Calculated properties

| Crystal | Symmetry | System | Theory | Remark | Result |
|---|---|---|---|---|---|
| wurtzite zinc monoxide | P6₃mc | F–Na defect pair (F_O–Na_Zn), charge 0, atom: O with 3 Zn at 1.91 to 1.92 Å and 1 Na at 2.16 Å, 2.2 Å from the defect | PBEsol ΔSCF on r2SCAN geometries | such values missed their lab check | ΔBE(O 1s) vs. defect-free bulk -0.70 eV |
| amorphous oxide with a metal composition of In:Ga:Zn = 1:3:2 | - | O atom (neighbours Ga at 1.85 Å (which has 4 O), Ga at 1.87 Å (4 O), In at 2.13 Å (5 O)), undefected host, quenched structure no. 7 | r2SCAN ΔSCF | not checked against measurements; a learned potential made the glass | ΔEB(O 1s) with respect to the pristine-film O average 0.35 eV |